DFT results

| Formula | Space group | Case | Functional | Remark | Result |
|---|---|---|---|---|---|
| LuCd8S9 | Cm | middle dopant–dopant configuration | r2SCAN+D4 | doubtful | pairwise interaction energy ΔE_int (positive = repulsive) 0.318 eV |
| YScIn2N4 | I-4m2 | (100) surface, 7.1 Å film | r²SCAN | - | E_vac − E_VBM 3.99 eV |
| Ti2Fe3Sb2 | R3m | - | r2SCAN+rVV10 | doubtful | average electron effective mass 3.38 m_0 |
| Nb2WS4Se2 | Cm | - | rVV10 | - | enthalpy of formation -0.94 eV/atom |